Computed values

[r²SCAN] LiYbO2 [I41/amd], (101) surface, ending in Li2O2 over Yb2O: outward shift δz of outer O atoms with respect to mid-slab = -0.10 Å, outward shift δz of outer Li atoms with respect to mid-slab = -0.32 Å
[r²SCAN] LaMg4Pd [Pmma], (101) surface, ending in La over Mg: workfunction = 2.92 eV
[r2SCAN with HSE06 band edges] X2 phase yttrium orthosilicate, nitrogen replacing oxygen, site 8f at 0.09 0.5 0.14: unpaired-spin count for q = +3 = 2, unpaired-spin count for q = +2 = 1, unpaired-spin count for q = +1 = 0.00, unpaired-spin count for q = 0 = 1, unpaired-spin count for q = -1 = 0.00
[r²SCAN] Fe2Mn0.75V0.25Al [I4/mmm], random substitutional alloy (remark: The cell didn't keep the structure that is given, since it was strained by 11%, so its values are those of a distorted form): site-averaged size of the atomic-sphere spin moment on iron = 2.47 Bohr magnetons, site-averaged size of the atomic-sphere spin moment on manganese = 3.22 Bohr magnetons, site-averaged size of the atomic-sphere spin moment on vanadium = 0.82 Bohr magnetons
[r2SCAN with HSE06 band edges] lithium orthoniobate [P2/c], magnesium replacing lithium, site 2e at 0 0.63 0.25: unpaired-spin count for q = +1 = 0.00, unpaired-spin count for q = 0 = 1, unpaired-spin count for q = -1 = 0.00
[r2SCAN+U] Ba2MnB6O12 [R-3], (01-15) slab, O-terminated, with O, O and B beneath, from the bulk band edges: electron affinity = 1.00 eV
[r2SCAN+rVV10 with HSE06 band edges] NaSmSe2 [R-3m]: p-type doping limit above the VBM = 0.39 eV, n-type doping limit (E_CBM − EF) = -0.37 eV
[r2SCAN+rVV10 with HSE06 band edges] ScSiTe3 [P-31m], vacant silicon site, in the growth that favours it most (remark: further charges may be stable): E_form at the VBM (q = +2) = 1.04 eV, E_form at the VBM (q = +1) = 1.29 eV, E_form at the VBM (q = 0) = 1.76 eV, E_form at the VBM (q = -1) = 2.46 eV, E_form at the VBM (q = -2) = 3.11 eV
[r2SCAN with HSE06 band edges] Ba2P2TeO9 [P-1], antimony replacing tellurium, in the growth that favours it most: E_form at the VBM (q = +1) = -0.78 eV, E_form at the VBM (q = 0) = 0.74 eV, E_form at the VBM (q = -1) = 2.75 eV
[r²SCAN] IrSbP [P21/c], (100) surface, ending in Sb over Ir: outward shift δz of outer Sb atoms with respect to mid-slab = 0.03 Å
[PBE0] monoclinic HfO2 [P21/c], interstitial N next to interstitial N (remark: N_i–N_i(-6) can rearrange into a lower defect; N_i–N_i(-6) is lower with its parts further apart; the host may rearrange around N_i–N_i(-6); N_i–N_i(-6) may not be converged; N_i(-3) can rearrange into a lower defect; the host may rearrange around N_i(-3); N_i can rearrange into a lower defect): binding energy of the complex (> 0 is attractive) for (N_{i}-N_{i})′′′′′′ formed from N_{i}′′′ + N_{i}′′′ = -1.38 eV
[r2SCAN with HSE06 band edges] olivine-type Mg2SiS4 [Pnma], vacant magnesium site, site 4c at 0.23 0.25 0.49 (remark: further charges may be stable): 300 K emission peak width (FWHM) for capture of a CBM electron by the -1 charge state = 0.39 eV
[r2SCAN+rVV10 with HSE06 band edges] AgVO3·H2O [Pnma], fluorine replacing oxygen, site 4c at 0.45 0.25 0.84, in the growth that favours it most (remark: further charges may be stable): E_form at the VBM (q = +1) = -1.06 eV, E_form at the VBM (q = 0) = 0.41 eV
[HSE06] Cd3Te2Se [Cc], Te on Cd's site, site 4a at 0.0 0.24 0.52 (remark: further charges may be stable): (+/2+) thermodynamic transition level above the valence band edge = 0.20 eV, (+/2+) thermodynamic transition level below the conduction band edge = 1.27 eV, (0/+) thermodynamic transition level above the valence band edge = 0.62 eV, (0/+) thermodynamic transition level below the conduction band edge = 0.85 eV, (2−/0) thermodynamic transition level above the valence band edge = 1.47 eV, (2−/0) thermodynamic transition level below the conduction band edge = 0.00 eV
[r2SCAN with HSE06 band edges] strontium orthogermanate [Pna2_1], interstitial hydrogen atom, in the growth that favours it most: E_form at the VBM (q = +1) = -2.10 eV, E_form at the VBM (q = -1) = 5.58 eV
[r2SCAN with HSE06 band edges] ScAl7N8 [Cm], vacant nitrogen site, site 2a at 0.76 0 0.65 (remark: further charges may be stable): (−/0) thermodynamic transition level above the valence band edge = 4.31 eV, (−/0) thermodynamic transition level below the conduction band edge = 1.04 eV, (2−/−) thermodynamic transition level above the valence band edge = 5.18 eV, (2−/−) thermodynamic transition level below the conduction band edge = 0.16 eV